First-principles data

Within r²SCAN + SOC, CsNa$_{2}$CuBr$_{4}$ (space group Cmcm, No. 63) is found to have a VB spin splitting of 0.00 meV, a valence-band spin-splitting coefficient α of 0.00 eV Å, a conduction-band spin splitting of 0.00 meV and a spin-splitting coefficient α for conduction electrons of 0.00 eV Å.